Computed values

| Crystal | Space group | Method | Remark | Heat of formation [eV/atom] |
|---|---|---|---|---|
| ordered Sr1.5Ca0.5Mg | P4/mmm | vdW-DF3-opt1 | doubtful: it includes the strain energy of another functional's geometry | -0.04 |
| InKGe2O6 | C2/c | HSE06 | - | -1.77 |
| HfPdAgSi2 | I-4m2 | optB88-vdW | - | -0.31 |
| Nb4PdAg | Cmmm | r2SCAN+SOC | - | -0.08 |
| Bi3Al3K2CsH3 | R3 | r²SCAN | - | -0.36 |
| Sb4TeSe5 | Cm | r2SCAN+D3(BJ) | - | -0.25 |
| Y3ScC2 | R-3m | PET-MAD-S 1.6 (machine-learned potential) | - | -0.48 |
| MgGeBi2 | I-42d | PET-OMat-S (machine-learned potential) | - | 0.11 |
| Zr4Hf2B3C | C2 | r2SCAN+SOC | - | -0.55 |
| TlLi3I4 | Cmmm | r²SCAN | - | -1.29 |
| Sr6Te4SSe | C2/m | PET-OMAD-S (machine-learned potential) | - | -1.85 |
| BiCa4SeSI | I-4m2 | PBEsol | - | -1.58 |
| ZnCdMgSe2S | C2 | r²SCAN | - | -1.05 |
| Pt2Sc | I4/mmm | PBEsol | - | -0.87 |
| ZnMnIn2F6 | Fm-3m | PBEsol | - | -1.98 |
| TiAs2O6H2 | P-3 | SevenNet-0+D3(BJ) (machine-learned potential) | - | -1.37 |
| ZnCu2Sc3 | P4/mmm | HSE06 | - | -0.32 |
| Ga3P2As | Imm2 | rVV10 | doubtful: it includes the strain energy of another functional's geometry | -0.36 |
| Zr4InB2S | P-6m2 | LDA | - | -0.90 |
| InAl2GaAs2PSb | Pm | PET-OMat-S (machine-learned potential) | - | -0.29 |
| Ca4Sr2Ba2Si3Ge | I4mm | r2SCAN+SOC | - | -0.56 |
| Sc2Sn2Te5 | P-3m1 | r2SCAN+rVV10 | - | -0.87 |
| LaBr2I | Cmcm | r²SCAN | - | -2.27 |
| CrSBr | Pmmn | HSE06 | doubtful: it includes the strain energy of another functional's geometry | -1.10 |
| AlGa2CuIr2Ti3 | Amm2 | LDA | doubtful: it includes the strain energy of another functional's geometry | -0.70 |
| ordered CaSe0.5Te0.5 | P-6m2 | PBEsol | - | -1.65 |
| C2HgN2Se2 | P2_1/c | PET-MAD-S 1.6+D3(BJ) (machine-learned potential) | - | 0.33 |
| Zn7CdS5Se3 | P3m1 | PET-OMat-S+D3(BJ) (machine-learned potential) | - | -0.75 |
| Ga2SSe2 | I41md | N12 | doubtful: it includes the strain energy of another functional's geometry | -0.60 |
| NbVPt2 | P4/mmm | HSE06 | - | -0.73 |
| TiHfGe2O8 | Cmm2 | PBEsol | - | -2.46 |
| Ga2In2PSb3 | P3m1 | MS-B86bl | doubtful: it includes the strain energy of another functional's geometry | -0.06 |